Calculated properties

compound, system, method, remark, reaction energy from separated reactants to separated products [eV]
undercoordinated Si atom with a dangling bond and bonds to one Ge and two Si near the interface of nitrogen-incorporated SiO2 on Si0.75Ge0.25(110) constrained in plane to the Si lattice, "0.6 Å into the Si0.75Ge0.25 from interface 1, total charge 0, reaction: Si• + H2 → Si-H + H", r²SCAN+rVV10, one path at one site in one model; the same calculation in HSE06 missed its lab check, 1.21
N dangling bond (backed by three Ga) near the interface of Al2O3 on GaN(0001), "1.1 Å into the GaN from interface 2, the N face, (000-1), of GaN against Al2O3, total charge 0, reaction: N• + H2 → N-H + H", r²SCAN+rVV10, one path at one site in one model; not checked against measurements, -0.17
Si DB with Si_2O backbonding near the interface of HfO2/SiO2/Si(001), "0.5 Å into the Si from interface 4, the lower (001) face of Si against SiO2, total charge 0, reaction: Si-H + HF → Si-F + H2", r²SCAN+rVV10, one path at one site in one model; not checked against measurements, -1.40
N DB with two Si back bonds near the Si3N4/GaN interfaces on the polar faces, "3.3 Å into the amorphous Si3N4 from interface 2, the N face, (000-1), of GaN against Si3N4, total charge 0, reaction: N• + H2 → N-H + H", LC-ωPBE, one path at one site in one model; not checked against measurements, -0.05
•Si≡C3 defect near the interface of SiO2 on polar-face 4H-SiC in model 3, "0.6 Å into the 4H-SiC from interface 1, the Si face, (0001), of 4H-SiC against SiO2, total charge 0, reaction: Si• + HF → Si-F + H", HSE06, one path at one site in one model; not checked against measurements, -0.52
a Ge dangling bond (backed by two Ge and one O) near the interface of GeO2 on Ge(001), "0.9 Å into the Ge from interface 1, total charge 0, reaction: Ge-H + HCl → Ge-Cl + H2", r2SCAN, one path at one site in one model; not checked against measurements, 0.07
threefold-coordinated Si atom bonded to two Ge and one Si close to the interface between a HfO2/SiO2 bilayer and Si0.75Ge0.25(001) epitaxially strained to Si, "0.6 Å into the Si0.75Ge0.25 from interface 4, the lower (001) face of Si0.75Ge0.25 against SiO2, total charge 0, reaction: Si• + H2 → Si-H + H", LC-ωPBE, one path at one site in one model; an end point may not be fully relaxed; the same calculation in HSE06 missed its lab check, 1.06
a Si dangling bond (backed by two Si and one O) near the interface of Hf0.5Zr0.5O2/SiO2 on Si(001), "0.5 Å into the Si from interface 4, the lower (001) face of Si against SiO2, total charge 0, reaction: Si• + H2 → Si-H + H", LC-ωPBE, one path at one site in one model; the same calculation in HSE06 missed its lab check, 0.79